With PBEsol, we obtain for Al2Mg2Sr in #139 a density of 2.54 g/cm³ and a states at Fermi level of 0.49 per eV per atom.
Calculations on AuLiSn in #194 with r2SCAN+rVV10 yield a share of sunlight that a flat surface absorbs of 30 %, a plasmonic quality −ε1/ε2 at 1064 nm of 0.93, a reflectance at 1064 nm of 72 %, a transmittance of daylight through a film 10 nm thick of 20 % and a contrast of the reflectance between polarisations at 1064 nm of 32 points.
Calculations on PPd6Si2 in #189 with r2SCAN, for the best-conducting or the mean polarisation yield an energy of the lowest plasmon for the best-conducting or the mean polarisation of 18.77 eV.
Calculations on PtCdIn in R-3m with r²SCAN yield a formation energy of -0.47 eV per atom.
With HSE06, we obtain for CaGeSr in #62 a calculated band gap of 0.86 eV.
With r²SCAN, we obtain for CIr7Ru2 in #187 a density of 19.56 g/cm³, a cohesive energy of 6.92 eV/atom and a states at Fermi level of 0.838 per eV per atom.
Calculations on Ca3MgSi2 in #31 with r2SCAN+rVV10 yield a density of 2.22 g/cm³, an energy above competing phases of 26 meV/atom and a cohesive energy of 3.52 eV/atom.
Calculations on ScGa3Al2 in P4/mmm with r²SCAN yield a mean ε2 of the transitions between bands from 800 to 2500 nm of 66.4, a mean absorption of a small sphere in water from 700 to 1350 nm of 2.5 μm² per μm³ and a mean absorption of a small sphere in water from 400 to 700 nm of 7.6 μm² per μm³.
Calculations on As2P3Y in #11 with r²SCAN yield a density of 4.23 g/cm³ and a cohesive energy of 3.94 eV/atom.
Calculations on NbSb2VZr2 in #115 with r²SCAN yield a net magnetic moment of 0.00 μB per atom.
With a learned potential, harmonic, on a structure that the potential relaxed and DFT didn't, we obtain for In2LiTcZr2 in #123 a lowest optical phonon at Γ (negative if imaginary) by a learned potential of 67 cm⁻¹, a highest phonon at Γ without the LO shift by a learned potential of 327 cm⁻¹, a lowest phonon among the waves that double the cell (negative if imaginary) by a learned potential of 26 cm⁻¹, a most imaginary phonon (negative, or 0 if there is none) by a learned potential of 0 cm⁻¹, a top of the phonon spectrum by a learned potential of 342 cm⁻¹ and a mean phonon frequency by a learned potential of 165 cm⁻¹.
With r²SCAN, we obtain for BeBrI in #25 (temperature: 300, carriers: holes, doping: 19) a holes' deformation potential of 3.5 eV and an electronic permittivity, as AMSET was given it of 3.7.
Calculations on cubic double perovskite Cl6Cs2InK with the Bethe-Salpeter equation (on r2SCAN's bands) yield a binding energy of the lowest singlet exciton by the Bethe-Salpeter equation of 1.527 eV, a separation of the first bright exciton from the lowest singlet of 424 meV, a total oscillator strength of the first bright exciton of 1.47 per nm³, a best-polarised oscillator strength of the first bright exciton of 1.5 per nm³ and a height of the lowest singlet exciton above the lowest triplet of 208.9 meV.
With HSE06, we obtain for BKO2 in #166 a calculated least direct gap of 6.25 eV, a density of 1.74 g/cm³ and an energy above competing phases of 170 meV/atom. Experimentally, BKO2 (R-3c) has a density of 2.3 g/cm³ (298 K).
Calculations on O5Rb4Sb2 in #11 with r2SCAN+rVV10 yield a calculated least direct gap of 2.79 eV.
With r2SCAN+U, we obtain for Li2VO(P2O7) in P21/c a volume of 10.9 Å³ per atom.
With r²SCAN, we obtain for Al3B8W in #69 a formation energy of -0.07 eV per atom.
Calculations on HgRh2S4 in #227 with r²SCAN yield a largest Brillouin figure n⁷p²/ρv of 11.4 10⁻⁹ m² s/kg, a change of the mean refractive index with pressure of -12.28 10⁻³ per GPa, a largest stress-optic coefficient of 62.41 per TPa and a largest acousto-optic figure of merit for longitudinal sound of 79.55 10⁻¹⁵ s³/kg.
With PBE, we obtain for CdMg2Pt in #225 a formation energy of -0.49 eV per atom.
With HSE06, we obtain for Sn(TeO3)2 in P21 a calculated least direct gap of 4.77 eV.
Calculations on BrNO3 in #8 with r2SCAN+D4 yield a density of 2.80 g/cm³ and an energy above competing phases of 70 meV/atom.
Calculations on CGaNbSc in #187 with r²SCAN yield a formation energy of -0.67 eV per atom.
With r2SCAN+rVV10, we obtain for Ag2IrNbS4 in R3m a formation energy of -0.64 eV per atom.
With r2SCAN+rVV10, we obtain for Br5In3RbTl in #1 a density of 5.43 g/cm³ and a cohesive energy of 2.86 eV/atom.
Calculations on TiAsTe in Immm with r²SCAN yield a plasma energy in r2SCAN of 1.57 eV, a resistivity at 300 K of a square wire 8 nm wide in r2SCAN of 87.8 μΩ cm, a phonon-limited resistivity at 77 K by Ziman's formula in r2SCAN of 6.59 μΩ cm, a rise of the phonon-limited resistivity with temperature at 300 K in r2SCAN of 0.38 % per K, a Drude lifetime of the electrons at 300 K in r2SCAN of 38.7 fs and a ratio of the highest to the lowest resistivity by direction in r2SCAN of 2.37.
With r2SCAN with independent particles and r2SCAN's gap, at 589 nm, we obtain for F6HfNa2 in #162 (gap: own, wavelength: 589, thickness: 500) a refractive index at 589 nm, if that lies below the direct gap of 1.47 and a birefringence at 589 nm, if that lies below the direct gap of 0.004.
Calculations on YbCl2 in Pnnm with r2SCAN+rVV10 yield a bulk modulus of 30 GPa, a shear modulus of 14 GPa and a Young's modulus of 37 GPa.
With r²SCAN, we obtain for cubic BaO3Sn in #221 a net magnetic moment of 0.00 μB per atom.
Calculations on SiTe2 in I-42d with r2SCAN+rVV10 yield a mean electron effective mass of 0.50 electron masses.
With HSE06, we obtain for ordered In1.5Al0.5F3 in #58 a calculated least direct gap of 1.89 eV.
With r2SCAN+rVV10, we obtain for Ba4ORb2 in #21 a largest atomic moment of 0.02 μB, a magnetisation of 0.02 T and a size of the spin polarisation at Fermi level of 7 %.
With G0W0 with the Bethe-Salpeter equation (from r2SCAN), we obtain for AlO4P in #20 a calculated optical gap by G0W0 and the Bethe-Salpeter equation of 8.37 eV, an energy of the lowest direct exciton by G0W0 and the Bethe-Salpeter equation of 8.37 eV and a calculated binding energy of the exciton that the optical gap counts of 1.21 eV. In experiments on AlO4P (phase not stated), the optical gap is 8.1 eV.